## tetragonal SrMg2RhZn (P4/mmm)
r2SCAN results
CIELAB lightness: 70
a* value: -5
CIELAB yellow-blue coordinate b*: 2
C* (CIELAB color): 5

## Ru2AuZn9 (P4/mmm)
r2SCAN results
interband part of Im ε(ω) at a photon energy of 3 eV: 13
interband part of Im ε(ω) at a photon energy of 5 eV: 7.9

## HfTi3N (Pmn21)
r2SCAN results
distance between the nearest titanium and nitrogen atoms: 2.07 Å
distance between the nearest hafnium and nitrogen atoms: 2.20 Å

## triclinic C6H12Li2O12S2 (P-1)
HSE06 results
calculated direct band gap: 4.37 eV
calculated SOC-corrected band gap: 4.30 eV

## tetragonal Ca2MgAu3Ge4 (P-4m2)
r2SCAN results
average net Bader charge per Ca atom: 1.45 e
average net Bader charge per Mg atom: 1.58 e
average net Bader charge per Au atom: -1.06 e
average net Bader charge per Ge atom: -0.32 e

## triclinic NaNiHP2O7 (P-1)
r2SCAN+U results
electron occupation of the 3d subshell per nickel atom: 8.2
normalized first moment of the occupied Ni 3d projected density of states about the VBM: -2.01 eV
electron occupation of the 1s subshell per hydrogen atom: 0.4
normalized first moment of the occupied H 1s projected density of states about the VBM: -7.87 eV
electron occupation of the 3p subshell per phosphorus atom: 1.1
normalized first moment of the occupied P 3p projected density of states about the VBM: -5.52 eV

## tetragonal LaNiCuGaSn (P4/nmm)
r2SCAN results
formation energy per atom: -0.52 eV per atom

## Na2UPuBr8 (P2/m)
HSE06 results
calculated direct band gap: 1.72 eV